{"compound": "NiPtBr₆", "space_group": "R3̄, No. 148", "method": "HSE", "remark": "not the ground state", "bulk modulus [GPa]": 34}
{"compound": "InSnSb", "space_group": "P3m1, No. 156", "method": "GGA-PBEsol", "bulk modulus [GPa]": 42}
{"compound": "WPd₃", "space_group": "P6₃/mmc, No. 194", "method": "GGA-PBEsol", "bulk modulus [GPa]": 252}
{"compound": "Sc6GaN7", "space_group": "I4/mmm", "method": "GGA-PBEsol", "bulk modulus [GPa]": 212}
{"compound": "ScZrP2", "space_group": "P4/mmm", "method": "SevenNet-0 (machine-learned potential)", "bulk modulus [GPa]": 122}
{"compound": "MgLaY", "space_group": "Cmcm, No. 63", "method": "GGA-PBEsol", "bulk modulus [GPa]": 37}
{"compound": "InAl3As2Sb2", "space_group": "R3m", "method": "PET-OMAD-S (machine-learned potential)", "bulk modulus [GPa]": 54}
{"compound": "Hf2TaCu", "space_group": "P4/mmm", "method": "GGA-PBEsol", "bulk modulus [GPa]": 145}
{"compound": "CaRh2O6", "space_group": "P-31m", "method": "r²SCAN", "remark": "doubtful", "bulk modulus [GPa]": 110}
{"compound": "ordered Hf₀.₇₅Ti₀.₂₅C", "space_group": "Pmmm, No. 47", "method": "r²SCAN", "bulk modulus [GPa]": 252}
{"compound": "Zr₃CuAu₅Al₃", "space_group": "Imm2, No. 44", "method": "EAM (force field)", "bulk modulus [GPa]": 103}
{"compound": "FeCo₂In₃Ga", "space_group": "C2/m, No. 12", "method": "GGA-PBEsol", "remark": "doubtful", "bulk modulus [GPa]": 117}
{"compound": "MgZnCdGe₃As₆", "space_group": "P1, No. 1", "method": "GGA-PBEsol", "bulk modulus [GPa]": 60}
{"compound": "K3Lu3Se2S4", "space_group": "C2/m", "method": "PET-MAD-S 1.6 (machine-learned potential)", "bulk modulus [GPa]": 44}
{"compound": "La2CuZn", "space_group": "R3m", "method": "r2SCAN+D3(BJ)", "bulk modulus [GPa]": 29}
{"compound": "LaRuIrGa₂", "space_group": "I4̄m2, No. 119", "method": "HSE", "bulk modulus [GPa]": 121}
{"compound": "Sb4Se3", "space_group": "R-3m", "method": "rVV10", "bulk modulus [GPa]": 39}
{"compound": "SrHfAu₂Ga₂", "space_group": "P6̄m2, No. 187", "method": "GGA-PBEsol", "bulk modulus [GPa]": 85}
{"compound": "Ge₃Si₂C", "space_group": "I4̄m2, No. 119", "method": "PET-OMAD-S (machine-learned potential)", "bulk modulus [GPa]": 97}
{"compound": "VWAuPt", "space_group": "Pmmm, No. 47", "method": "HSE", "bulk modulus [GPa]": 263}
{"compound": "SrNiSn₂Ge", "space_group": "I4mm, No. 107", "method": "MACE-MPA-0 (machine-learned potential)", "bulk modulus [GPa]": 58}
{"compound": "ordered ScAl₀.₅Ga₀.₅", "space_group": "P4/mmm, No. 123", "method": "GGA-PBEsol", "bulk modulus [GPa]": 81}
{"compound": "Be₂PN₃", "space_group": "Cmc2₁, No. 36", "method": "MACE-MPA-0 (machine-learned potential)", "bulk modulus [GPa]": 209}
{"compound": "Zr₂Nb₂CN₃", "space_group": "Cmmm, No. 65", "method": "GGA-PBEsol", "bulk modulus [GPa]": 280}